compound & space group & system & method & remark & result & measured \\
\hline
rhombohedral samarium aluminate & - & - & PBE & - & crystallographic density D$_x$ 7.01 g/cm³; formation energy ΔE$_{cp}$ relative to the most competing phases 6 meV per atom & SmAlO3 (perovskite, Pnma): density 7.18 g/cm³ \\
NiVSe & Pnma, No. 62 & - & PBE & - & enthalpy of formation -0.1 eV/atom & - \\
InCrCl$_3$ & Cc, No. 9 & - & r2SCAN+U+rVV10 & - & crystallographic density D$_x$ 3.66 g/cm³; formation energy ΔE$_{cp}$ relative to the most competing phases 16 meV per atom & - \\
NiAl$_3$O$_6$ & P1, No. 1 & - & r2SCAN+U & - & crystallographic density D$_x$ 4.51 g/cm³; formation energy ΔE$_{cp}$ relative to the most competing phases 55 meV per atom & - \\
Y3Mn3ZnGa2 & P-62m & - & r2SCAN & - & maximum local moment m$_{max}$ 4.11 Bohr magnetons; saturation magnetic polarisation J$_s$ 0.00 T; absolute DOS spin polarization at E$_F$ 0.0 %; energy advantage of parallel spin alignment over the best alternative arrangement -148.8 meV per magnetic atom & - \\
antiperovskite Ni$_3$ZnC & - & - & r2SCAN & - & magnetization M 0.0 Bohr magnetons per atom & - \\
PrMg$_2$PdSi & I4/mmm, No. 139 & - & r2SCAN & - & enthalpy of formation -0.6 eV/atom & - \\
CuScS$_2$ & P3m1, No. 156 & - & r2SCAN & - & high-frequency dielectric constant ε$_∞$ (r2SCAN) 9.32 & - \\
elpasolite Rb$_2$NaYbF$_6$ & - & - & PBEsol & - & enthalpy of formation -3.1 eV/atom & - \\
SrLa$_2$Sc$_2$O$_7$ & I4/mmm, No. 139 & - & r2SCAN & - & magnetization M 0.0 Bohr magnetons per atom & - \\
RaBa$_2$Cl$_6$ & P-62m, No. 189 & - & r2SCAN0 & - & calculated lowest direct bandgap 6.93 eV; crystallographic density D$_x$ 4.36 g/cm³; formation energy ΔE$_{cp}$ relative to the most competing phases 19 meV per atom & - \\
half-Heusler MgNiBi & F-43m & - & r2SCAN & - & magnetization M 0.0 Bohr magnetons per atom & - \\
MgBe$_2$F$_6$ & C2, No. 5 & - & HSE06 & - & volume 17 Å³ per atom & - \\
aluminum antimonide & - & gap: HSE06, wavelength: 589, thickness: 500 & r2SCAN+rVV10 with independent particles and HSE06's gap & - & polarization anisotropy of the absorption onset 0.00 eV; α(589 nm) 0.00 per μm; theoretical maximum solar cell efficiency for a film 500 nm thick 10.1 %; high-frequency dielectric constant ε$_∞$ in the independent-particle approximation 10.00 & electronic permittivity 10.24 (zincblende, from refractive index) \\
O3-type potassium chromite & - & double counting: following, kelvin: 600 & PBEsol+DMFT at 600 K & - & proportion of states on the magnetic ions at the poorer edge of the DMFT band gap, defined as 0 if the gap is absent or set by a broad band 81 %; DMFT average long-lived local moment per Cr atom 2.9 Bohr magnetons & - \\
YFe4B12 & Immm & - & r2SCAN & - & maximum local moment m$_{max}$ 1.90 Bohr magnetons; saturation magnetic polarisation J$_s$ 0.00 T; absolute DOS spin polarization at E$_F$ 0.0 %; energy advantage of parallel spin alignment over the best alternative arrangement -59 meV per magnetic atom & - \\
TmHf$_4$Ni$_5$ & Cmmm, No. 65 & - & r2SCAN & - & enthalpy of formation -0.4 eV/atom & - \\
elpasolite (dipotassium sodium hexafluoroaluminate) & - & - & PBEsol, quasi-harmonic to first order & - & orientationally averaged linear TEC α at T = 300 K (GGA-PBEsol) 31.9 ×10⁻⁶ K⁻¹; GGA-PBEsol mean Grüneisen coefficient at 300 K 1.66; thermal pressure coefficient αK_T at 300 K (PBEsol) 4.34 MPa/K & - \\
NaGeP & P6$_3$mc, No. 186 & - & r2SCAN & - & volume 22 Å³ per atom & - \\
Zn$_2$TcO$_4$ & Imma, No. 74 & - & r2SCANh & - & enthalpy of formation -1.7 eV/atom & - \\
LuBiCl$_6$ & Amm2, No. 38 & - & HSE06 & - & calculated band gap 4.1 eV & - \\
Na3Cu2SbO6 & C2/m & - & r2SCAN & - & crystallographic density D$_x$ 5.09 g/cm³; atomisation energy per atom 4.01 eV/atom & - \\
Cu3Hg2S2Cl3 & C2/m & - & r2SCAN+rVV10 & - & enthalpy of formation -0.5 eV/atom & - \\
Ba2Ce2Th3O11 & R-3m & - & r2SCAN+U & - & enthalpy of formation -3.8 eV/atom & - \\
Cs$_3$HoO$_3$ & C2/m, No. 12 & permittivity: PBEsol & an optimally tuned hybrid with PBEsol's permittivity & 4f levels left out & calculated band gap 4.5 eV & - \\
Rb$_2$KBF$_6$ & Fm-3m, No. 225 & - & HSE06 & - & calculated band gap 8.9 eV & - \\
Ba$_5$Au$_6$P$_6$ & P-31m, No. 162 & - & r2SCAN & - & calculated band gap 0.0 eV & - \\
lithium beryllium silicate & I-42m, No. 121 & - & r2SCAN & - & crystallographic density D$_x$ 2.78 g/cm³; atomisation energy per atom 5.62 eV/atom & Li2BeSiO4 (liberite, Pc): density 2.688 g/cm³ \\
LaAgAs$_2$ & Imm2, No. 44 & - & r2SCAN+rVV10 & - & magnetization M 0.0 Bohr magnetons per atom & - \\
LiAuGeO$_4$ & Imma, No. 74 & - & r2SCAN & - & crystallographic density D$_x$ 6.90 g/cm³; formation energy ΔE$_{cp}$ relative to the most competing phases 105 meV per atom; atomisation energy per atom 4.14 eV/atom & - \\
Cs3KO2 & R-3m & - & r2SCAN & - & volume 33 Å³ per atom & - \\
Li$_3$NiO$_3$ & P4$_2$/mnm, No. 136 & - & r2SCAN & the magnetic order is undecided & maximum local moment m$_{max}$ 0.76 Bohr magnetons; saturation magnetic polarisation J$_s$ 0.00 T; energy advantage of parallel spin alignment over the best alternative arrangement 0.0 meV per magnetic atom & - \\